First-principles data

Ir$_{3}$NiLa$_{2}$ (space group R$\bar{3}$m) by r2SCAN -> density 13.81 g/cm³, energy above competing phases -6 meV/atom, cohesive energy 6.33 eV/atom, states at Fermi level 0.57 per eV per atom
GaCaSiAs$_{3}$ (space group Cc) by r2SCAN+rVV10 -> volume 24.9 Å³ per atom
ZnCdGe$_{2}$As$_{4}$ (102) surface (space group I$\bar{4}$) by r2SCAN+rVV10 -> surface energy 0.79 J/m²
Ag2ZnSnS4 (space group I-42m) by r2SCAN+rVV10 -> computed band gap 0.65 eV
Os$_{3}$W (space group P6$_{3}$/mmc) by PBEsol -> mean linear thermal expansion at 300 K in the full quasi-harmonic approximation by PBEsol 5.2 10⁻⁶/K, share of the positive part of the expansion at 300 K that modes with a negative Grüneisen parameter cancel, by PBEsol 0.00 %
NaK$_{7}$Ge$_{6}$Si$_{2}$ (space group Pa$\bar{3}$), temperature: 300 by Boltzmann equation in PET-MAD, on a structure that the potential relaxed and DFT didn't -> share of the lattice thermal conductivity that is tunnelling between modes at 300 K by the Boltzmann equation in a learned potential 31.57 %, share of the heat-carrying phonons' scattering that is by four-phonon collisions at 300 K by the Boltzmann equation in a learned potential 7.6 %, free path beyond which half of the heat is carried at 300 K by the Boltzmann equation in a learned potential 18.9 nm, lattice thermal conductivity along a at 300 K by the Boltzmann equation in a learned potential 0.48 W/(m K), lattice thermal conductivity along b at 300 K by the Boltzmann equation in a learned potential 0.48 W/(m K), lattice thermal conductivity along c at 300 K by the Boltzmann equation in a learned potential 0.48 W/(m K)
PbNiTh (space group F$\bar{4}$3m) by r2SCAN -> magnetic moment 0.00 μB per atom
CsSn2I5 (space group Cmmm) by r2SCAN+rVV10 -> formation energy -0.82 eV per atom